Simulation summary

Task: estimate the ωB97X-D3(BJ) result for the transition state of the gas-phase protolysis TaH3Cp2 + CH3SH → TaH2(CH3S)Cp2 + H2 (on the singlet surface).
Answer: H-H distance (forming bond) 0.89 Å and H-H Mayer bond order (forming bond) 0.47

Task: estimate the hybrid DFT (HSE06) result for Sr on Zr's site next to Ta on Zr's site in monoclinic ZrO2 (P21/c) (charge -2, spin 1/2, about C1 symmetry, nucleus: Ta with 7 O at 1.95 to 2.27 Å, part of the defect and with the most spin) (remark: transition-metal guests' couplings missed their lab check; the orbital term is left out, and may be large; the isotropic part lacks core polarization; in a test radical the isotropic part was over 25% off the all-electron value).
Answer: axial ¹⁸¹Ta hyperfine coupling b (A∥ = a + 2b) -67.1 MHz

Q: What does ωB97M-V/SMD//B3LYP-D4 give for the second intermediate in the aqueous cleavage of the Si-Si bond of Si(SiH3)(OH)2-SiH3 (a cluster model of silicon) by OH⁻ (2 further explicit waters, etchant at 1 mol/L, associative path; at this point: with the bond broken and a new group on the center)?
A: The intrinsic atomic orbital charge on the central Si is 1.52 e and the intrinsic atomic orbital charge on the leaving Si is -0.27 e.

Task: estimate the r2SCAN+rVV10 result for the etch step *Ga + *NH2 + HF(g) → *Ga-F + NH3(g) (HF turning NH2 into NH3; once the site has reacted with 1 HF) on GaN(10-10), with one NH2 on each top Ga and one H on each top N (0.99 nm² cell) (remark: not checked against measurements; a better way to the gas may need less).
Answer: desorption energy of the gaseous product 0.35 eV

Task: estimate the binary-encounter-Bethe (BEB) theory on Hartree-Fock orbitals with an ωB97M-V threshold result for gaseous Cu(acac)(NH3) (name: (acetylacetonato)(ammine)copper) (remark: not checked against measurements; its ionization threshold is unsure).
Answer: electron-impact ionization rate coefficient (Maxwellian electrons, kT = 2 eV) 7.3e-16 m³/s and electron-impact ionization rate coefficient (Maxwellian electrons, kT = 3 eV) 4.4e-15 m³/s

Task: estimate the r2SCAN on r2SCAN+rVV10 geometries result for 2H-phase WS2 (P63/mmc) with 6.25% substitution of I for S (dopant density 2.3×10²¹ cm⁻³) (layered bulk, neutral dopants in a periodic supercell, undoped r2SCAN+rVV10 lattice parameters, without SOC) (remark: the same calculation in HSE06 missed its lab check).
Answer: optical effective mass (undoped host with as many electrons in rigid bands) 0.644 m_e and unscreened plasma energy (undoped host with as many electrons in rigid bands) 2.22 eV

Q: What does DFT (r2SCAN) give for an O atom (neighbours Ga at 1.85 Å (which has 5 O), Ga at 2.05 Å (5 O), In at 2.18 Å (6 O), In at 2.29 Å (7 O)) in amorphous indium-gallium oxide (2:1 In:Ga) (defect-free, melt-quenched sample 4) (remark: not checked against measurements; a learned potential made the glass)?
A: The initial-state O 1s binding-energy shift (relative to its element's mean in the defect-free film) is 0.28 eV.

Task: estimate the rev-vdW-DF2 result for SiH2I2* → SiHI2* + H* on Ni/Si-terminated NiSi(111) with 1.9 EtCp/nm² preadsorbed (surface cell area 1.54 nm²) (remark: the saddle has no imaginary mode on a rigid slab).
Answer: Si-H distance in the transition state (breaking bond) 1.63 Å, net Bader charge on the adsorbate in the transition state -0.41 e and zero-point correction to the forward barrier -0.04 eV

Q: What does DFT (LDA) give for Li/Ta co-substituted AlN in the layered hexagonal phase, kept flat, with cation-site fractions of 8.33% and 8.33%, respectively (relaxed lattice parameters and positions (zero stress), one Al40Li4Ta4N48 SQS, no configurational averaging) (remark: not checked against measurements)?
A: The energy relative to the wurtzite phase is 38.3 meV per formula unit.

Task: estimate the r2SCAN on HSE06 geometries result for Ni on the Sn site (Ni(Sn)) in rutile SnO2 (P42/mnm) (charge -1, spin 3/2, about D2h symmetry, nucleus: O with 1 Ni at 2.03 Å and 2 Sn at 2.03 to 2.04 Å, 2.03 Å from the atom with the most spin, mean of 4 alike) (remark: the ground state is unsure; in a test radical the isotropic part was over 25% off the all-electron value).
Answer: isotropic ¹⁷O hyperfine coupling a -22.2 MHz and axial ¹⁷O hyperfine coupling b (A∥ = a + 2b) -5.21 MHz

Task: estimate the LAK with a full core hole on r2SCAN geometries result for an O atom (of a hydroxyl; neighbours Ga at 2.00 Å (which has 5 O), In at 2.13 Å (5 O), In at 2.47 Å (5 O); H at 1.000 Å; 1.0 Å from the defect) at interstitial H (charge +1; as a hydroxyl; nearest metals Zn at 2.5 Å, Ga at 2.5 Å, Zn at 2.5 Å, In at 2.7 Å and In at 2.7 Å) in amorphous mixed oxide of indium, gallium and zinc in the atomic proportions 2:1:2 (spectrum broadened by 1 eV, photon energies calibrated using the experimental ZnO peak) (remark: such values missed their lab check; a learned potential made the glass; includes a lasting rearrangement of the glass).
Answer: onset of the O K-edge absorption (where the cross-section reaches 0.25 Mb) 533.37 eV, centroid of the O K-edge absorption (over 528 to 548 eV) 539.85 eV, peak energy of the O K-edge absorption (1st of 2 peaks) 535.5 eV and peak energy of the O K-edge absorption (2nd of 2 peaks) 539.4 eV

Q: What does harmonic transition-state theory on optB88-vdW//rev-vdW-DF2 give for the reaction CH2CHCH2* → CH2CHCH* + H* on Si-terminated MnP-type RhSi(011) (axes b < a < c) precovered with 10.1 Si per nm² (1.58 nm² cell) (remark: the same calculation in rev-vdW-DF2 missed its lab check on clean surfaces' barriers; the surface itself rearranges; the search may have missed a lower arrangement of the layer)?
A: The log10 of the backward rate constant in s⁻¹ (300 °C, per site at unit coverages) is -5.3.

Task: estimate the harmonic transition-state theory on r2SCAN+rVV10//rev-vdW-DF2 result for MoOF4* dissociation to MoOF3* + F* on Al/Mo(110) with 14.3 Al atoms/nm² (surface cell area 1.12 nm²) (remark: the same calculation in rev-vdW-DF2 missed its lab check on clean surfaces' barriers; an adsorbed state may be short-lived; it may split as it lands; may be too fast, as any rise to the separated fragments isn't counted).
Answer: log10 of the forward rate constant in s⁻¹ (200 °C) 7.3, log10 of the forward rate constant in s⁻¹ (300 °C) 8.3 and log10 of the forward rate constant in s⁻¹ (400 °C) 9.0

Q: What does ωB97M-V//r2SCAN+rVV10 give for the etch step (*O)2(*S)SiF + HF(g) + NH3(g) → (*O)(*S)SiF2 + *OH + NH3(g) (HF breaking the Si-O back bond, with NH3 as the proton's relay; S in place of one of the site's O neighbours) on α-cristobalite SiO2(101) with 4.9 single silanols per nm² (1.63 nm² cell) (remark: r2SCAN+rVV10 missed its lab check on barriers; a higher saddle may lie on the way; the product is barely a minimum; the saddle covers only a later part of the step; the saddle covers only part of the step)?
A: The reverse barrier (from the adsorbed products) is 0.02 eV.

Q: What does RPBE on rescaled r2SCAN geometries give for a free-standing 1.06 nm diameter [2-1-10] nanowire of Cu2Al3 (P-3m1) (25 atoms per repeat, as Al15Cu10) (remark: this method missed its lab check on elements' work functions; run without spin, though it may be magnetic)?
A: The work function is 4.21 eV.

Task: estimate the r2SCAN molecular dynamics result for the recoil ejection of TiH from the surface of TiN (100) (bare starting surface, added hydrogen coverage 5.6 nm⁻²) (Ti at z_top − 2.37 Å (z_top = highest atom), TiH kicked as one unit along the outward normal with its shared ligands, bonded to the surface via 4 Ti-N and 3 H-Ti, A = 0.71 nm², T = 0 K, 9.044 eV recoil, single trajectory).
Answer: greatest force pulling the TiH back 4.66 eV/Å, rise of the TiH at the greatest force 1.74 Å, angle of its flight from the normal (as the TiH comes clear) 31 degrees, kinetic energy of its lateral motion (as the TiH comes clear) 0.17 eV, kinetic energy of its rotation and vibration (as the TiH comes clear) 0.06 eV and kinetic energy of the slab (as the TiH comes clear) 0.82 eV

Task: estimate the r2SCAN ΔSCF on HSE06 geometries result for an N atom (bonded to 2 Si at 1.73 to 1.76 Å and 1 P at 1.76 Å; bonded to the added P; 1.9 Å into the amorphous Si3N4 from the interface) at a Si dangling bond (backed by three N) with P in place of the Si (charge 0; 2.1 Å into the amorphous Si3N4 from the interface) in a stack of SiO2 on Si3N4 (remark: atoms' shifts narrowly missed their lab check; one small model of the interface).
Answer: core-level N 1s binding-energy shift (relative to the same atom without the defect) 0.01 eV

Task: estimate the optB88-vdW//rev-vdW-DF2 result for the reaction ZrCp2Cl2(g) + 17/2 SiH2Cl2(g) → ZrSi2(s) + 13/2 SiCl2(g) + 5 C2H4(g) + 1/2 H2(g) + 6 HCl(g) (remark: this method missed its lab check, putting depositions too far uphill).
Answer: electronic reaction energy 15.50 eV, reaction free energy with each gas at 1 bar (200 °C) 9.23 eV, reaction free energy with each gas at 1 bar (300 °C) 7.93 eV and reaction free energy with each gas at 1 bar (400 °C) 6.64 eV

Q: What does binary-encounter-Bethe (BEB) theory on G0W0 levels//ωB97X-D3(BJ) give for gaseous triaz (name: the neutral radical of the 1,3-diisopropyltriazenido ligand) (remark: not checked against measurements)?
A: The electron energy at the peak of the ionization cross section is 76 eV.

Task: estimate the rev-vdW-DF2 result for decomposition of SiH2I2* to SiH2I* + I* on Co/Si-terminated CoSi(100) preloaded with 1.9 (Cp)/nm² (surface cell area 1.56 nm²) (remark: this method missed its lab check on clean surfaces' barriers; it may split as it lands; the barrier may be too high, as the path starts above the reactants' lowest state).
Answer: activation barrier from the adsorbed reactant 0.65 eV

Task: estimate the rev-vdW-DF2//r2SCAN+rVV10 result for the reaction F(g) → F(surface) on F/GaAs(110) with 5.9 F atoms nm⁻² adsorbed on the originally clean surface (1.35 nm² surface cell) (remark: r2SCAN+rVV10 missed its lab check on metals; a rebuilt layer, which a real surface needn't reach).
Answer: mean reaction energy (from zero up to this coverage) -4.59 eV

Q: What does B3LYP-D4/C-PCM give for the second transition state in the aqueous cleavage of the Si-N bond of Si(OSiH3)3-NHSiH3 (a cluster model of silicon oxynitride) by HF with HCl (3 further explicit waters, etchant at 1 mol/L, its parts already together, associative path; at this point: Si-N breaks)?
A: The Si-N distance (bond to the leaving group) is 2.502 Å and the magnitude of the imaginary frequency is 151 cm-1.

Q: What does r2SCAN on r2SCAN+rVV10 geometries give for intact adsorbed (benzene)(1,3-cyclohexadiene)ruthenium on amorphous Al2O3 with 7.2 OH per nm² (coverage 0.90 per nm²) (remark: one small patch, and a learned potential made the glass; the surface is metastable, as it has a lower form)?
A: The shift of the vacuum level by the adsorbate (relative to the adsorbate-free surface) is -0.20 eV.

Q: What does rev-vdW-DF2 give for surface decomposition of AlH2* to AlH* + H* on the Al termination of NiAl(100) (remark: this method missed its lab check)?
A: The activation barrier from the adsorbed reactant is 0.29 eV.